formula  space group  functional  result
ZrPdCuZn  F$\bar{4}$3m  r²SCAN  average QTAIM atomic volume of Zr 13.4 Å3; average QTAIM atomic volume of Pd 19.9 Å3; average QTAIM atomic volume of Cu 15.3 Å3; average QTAIM atomic volume of Zn 13.9 Å3
Ca$_{6}$N$_{2}$Te$_{3}$  I4/mmm  r2SCAN+rVV10  average QTAIM atomic volume of Ca 14.3 Å3; average QTAIM atomic volume of N 21.9 Å3; average QTAIM atomic volume of Te 50.6 Å3
Rb$_{3}$AlAs$_{2}$  Ibam  r2SCAN+rVV10  average QTAIM atomic volume of Rb 31.5 Å3; average QTAIM atomic volume of Al 8.5 Å3; average QTAIM atomic volume of As 48.6 Å3
Zn2FeTa2O8  C2/c  r2SCAN+U  average QTAIM atomic volume of Zn 9.4 Å3; average QTAIM atomic volume of Fe 9.6 Å3; average QTAIM atomic volume of Ta 9.3 Å3; average QTAIM atomic volume of O 12.6 Å3
Fr$_{2}$BiCuBr$_{6}$  Fm$\bar{3}$m  r2SCAN+rVV10  average QTAIM atomic volume of Fr 41.9 Å3; average QTAIM atomic volume of Bi 22.2 Å3; average QTAIM atomic volume of Cu 12.8 Å3; average QTAIM atomic volume of Br 35.6 Å3
Y6Mg9Co2  Pnnm  r²SCAN  average QTAIM atomic volume of Y 21.4 Å3; average QTAIM atomic volume of Mg 22.9 Å3; average QTAIM atomic volume of Co 31.9 Å3
strontium hafnium sulfide  R3c  r²SCAN  average QTAIM atomic volume of Sr 19.7 Å3; average QTAIM atomic volume of Hf 12.2 Å3; average QTAIM atomic volume of S 29.1 Å3
BaAuSF  Cmme  r²SCAN  average QTAIM atomic volume of Ba 24.4 Å3; average QTAIM atomic volume of Au 23.2 Å3; average QTAIM atomic volume of S 26.6 Å3; average QTAIM atomic volume of F 14.9 Å3